First-principles data

According to DFT (PBEsol), the band of the bend of CH bonded to two C and Ru (mixed with the C-C stretch of CH bonded to two C and Ru; the 3rd highest in wavenumber of 6 such; 2 modes per cell) at the reacting site before the step O-Ru(C5H5)(CO)2* + H2O → O-Ru(OH)(CO)2* + CpH (earlier: RuCpEt(CO)2 binds at O-H and loses Et as C2H6) on low-cristobalite SiO2(101) (single-silanol coverage: 4.9 nm⁻²) (cell area 1.6 nm²) (remark: such values missed their lab check in r2SCAN+rVV10) has an intensity-weighted harmonic frequency ΣI_iω_i/ΣI_i of 1044 cm^-1. According to HSE06 at r2SCAN's lattice, a N substitutional on O next to a N substitutional on O (N_O–N_O) in bixbyite indium oxide (Ia-3) (charge +2, C2 symmetry, local vibrational mode: the only one, mainly a stretch of N-N) (remark: its lab check passed, but had no case like this) has a mode frequency (harmonic) of 1444 cm^-1. According to DFT (PBEsol), the band of the antisymmetric W-F stretch of F bonded to Ru and W (the higher in wavenumber of 2 such; one mode per cell) at the reacting site before the step WF5* → WF4* + F* (earlier: WF6 dissociates at its bond to F) on bare Ru(0001) (1.0 nm² cell) (remark: such values missed their lab check in r2SCAN+rVV10) has a harmonic normal-mode frequency of 477 cm^-1. According to r2SCAN+rVV10, a gain peak (mostly the Si-H stretch of SiH3 bonded to O; the 3rd highest in wavenumber of 3 such) in the infrared difference spectrum (after less before, reacting groups only, field normal to the surface, 20 cm-1 line width) of the step O-H* + SiH3(NiPr2) → O-SiH3* + HNiPr2 on amorphous InGaZnO4 surface carrying 6.9 × 10¹⁴ OH/cm² (cell area 1.2 nm²) (remark: such values missed their lab check in r2SCAN+rVV10; one small patch, and a learned potential made the glass; the product may have lower forms) has a harmonic normal-mode frequency of 2123 cm^-1. According to HSE06 at r2SCAN's lattice, a Mg substitutional on Si next to a Ti substitutional on Si (Mg_Si–Ti_Si) in 4H-silicon carbide (4H polytype, charge -2, C1 symmetry, local vibrational mode: the highest of 5, mostly of atoms other than the defect's Mg) (remark: may lie within the host's longitudinal optical band) has a mode frequency (harmonic) of 975 cm^-1. At the r2SCAN+rVV10 level, a gain peak (mostly the antisymmetric deformation of CH3 bonded to Ir) in the infrared difference spectrum (after less before, reacting groups only, field normal to the surface, 20 cm-1 line width) of the step Pt(MeCp)Me3 → Pt(MeCp)Me2* + Me* on bare Ir(111) (1.0 nm² cell) (remark: such values missed their lab check in r2SCAN+rVV10; other bonds also changed, which the equation doesn't show; the product may have lower forms) shows a harmonic normal-mode frequency of 1417 cm^-1. According to r2SCAN meta-GGA, a Si-site vacancy next to a H interstitial defect (V_Si–H_i) in zircon-type ZrSiO4 (charge -3, C1 but nearly Cs symmetry, local vibrational mode: the only one, mainly a stretch of O-H) has a mode frequency (harmonic) of 3457 cm^-1, a harmonic vibrational frequency of the deuterated defect (H → D) of 2518 cm^-1 and an ω_harm (¹⁶O→¹⁸O, one O at 0.98 Å from defect H) of 3446 cm^-1. According to rev-vdW-DF2, the band of the Ge-S stretch of SH bonded to Ge (4 modes per cell) on (2×1)-reconstructed Ge(100) surface with each dimer capped by one SH and one H and all SH on the same side of the row (cell area 1.3 nm²) has an intensity-weighted harmonic frequency ΣI_iω_i/ΣI_i of 362 cm^-1.